| formula | symmetry | system | theory | remark | VBM depth below vacuum [eV] |
|---|---|---|---|---|---|
| InSbTe2 | R-3m | (10-10) surface, 7.7 Å film | WC | - | 4.4 |
| cadmium zinc oxide (Cd4ZnO5) | R3m | (11-20) facet, t_film = 5.2 Å | HISS | - | 6.8 |
| thallium copper hafnium sulfide (Tl2Cu2HfS4) | C2/m | (010) facet, t_film = 3.7 Å | N12 | - | 5.0 |
| strontium tantalum fluoride (SrTaF7) | P2_1/m | (010) facet, t_film = 14.4 Å | MS-PBEl | - | 9.2 |
| rubidium palladium iodide (Rb2PdI6) | I4/m | (101) facet, t_film = 12.7 Å | HSE06 | - | 6.1 |
| magnesium beryllium nitride (MgBe2N2) | P-3m1 | (10-11) facet, t_film = 6.8 Å | HISS | - | 5.1 |
| KAuS3 | C2/c | (001) surface, 6.9 Å film | PBEsol | - | 4.8 |
| Hf2CN4(10-11) surface | P-3m1 | t_film = 11.3 Å | r2SCAN+D3(BJ)-ATM | - | 5.7 |
| tin zinc sulfide (SnZnS2) | - | freestanding sheet | HSE06 | doubtful | 6.4 |
| rubidium lithium chromium iodide (Rb2LiCrI6) | - | thin film exposing the (10-10) face, around 14 Å in thickness, indices relative to the ordered structure's axes | HSE03 | - | 5.7 |
| Cs2PbCl2Br2(100) surface | I4/mmm | t_film = 8.4 Å | HISS+SOC | - | 6.1 |
| MgTl2SiTe4(100) surface | I-42m | t_film = 16.7 Å | PBEsol | - | 5.3 |
| Ag2CdSiS3Se(010) surface | Cm | t_film = 3.9 Å | r2SCAN | - | 5.8 |
| SnGe4Se2Te3(11-20) surface | R3m | t_film = 8.3 Å | PBEsol | - | 4.6 |
| In2AlAs3 | C2221 | (110) surface, 16.9 Å film | WC | - | 4.6 |
| Cs2PtF6 | P-3m1 | (11-20) surface, 6.2 Å film | TM | - | 5.6 |
| LiH2N | - | freestanding sheet | HSE06 | - | 5.3 |
| At | - | Se on a lattice site in a sheet, substituted fraction x = 1/32 | r2SCAN | - | 6.0 |
| Ga6PAs5(010) surface | Cm | t_film = 17.9 Å | PBEsol+D3(BJ) | - | 5.0 |
| cesium lithium iron chloride (Cs2LiFeCl6) | - | thin film exposing the (110) face, approximately 14 Å thick | LDA | not the ground state | 6.1 |
| Hf3TiS5Se3 | - | neutral Hf vacancy defect (site 2 of 3) in a sheet, 36-site supercell | HISS | doubtful | 6.6 |
| GeSiC(110) surface | I4_1md | t_film = 7.1 Å | WC | - | 5.2 |
| Ga5AlP4As2(010) surface | Cm | t_film = 17.5 Å | LDA | - | 5.4 |
| lutetium bismuth oxide (LuBiO4) | P2/c | (001) facet, t_film = 10.8 Å | HISS | - | 9.1 |